Calculated properties

Calculations on the etch step (*Si)SiF3 → *SiF + SiF2(g) (SiF2 leaving; once the site has reacted with 2 HF) on Si(111) with one H on each top Si atom (cell area 1.15 nm²) with HSE06-D3(BJ)//r2SCAN+rVV10 (remark: r2SCAN+rVV10 missed its lab check on barriers) yield an activation barrier of 2.47 eV and a reverse barrier (from the adsorbed products) of 0.75 eV.

Calculations on the etch step (*O)3SiF + HCl(g) → (*O)2SiClF + *OH (HCl breaking the Si-O back bond) on α-cristobalite SiO2(101) with a surface fluorine density of 4.9 nm⁻² (in-plane cell area of 1.63 nm²) with r2SCAN+rVV10 (remark: this method missed its lab check on barriers) yield an activation barrier (from the adsorbed state) of 1.46 eV, a transition-state energy (relative to the separated reactants) of 1.25 eV, a reverse barrier of 0.52 eV and an overall barrier (largest rise from any state to a later one) of 1.46 eV.

With r2SCAN+rVV10, we obtain for the reaction Si-N + H2S → Si-SH + H-N of one molecule with one Si-N bond in amorphous Si3N4 (mean over 3 typical bonds) (remark: barely checked against measurements; a learned potential made the glass; probably about 0.2 eV too low, to judge by coupled cluster on molecules; many such bonds gave no path; at some sites the attacked bond doesn't fully break; at some sites the search may have missed a lower form; at some sites a higher saddle may lie on the way; at some sites it includes the molecule's move from another atom, where it may react more easily) an activation barrier (from the molecule's lowest state beside the bond) of 0.89 eV.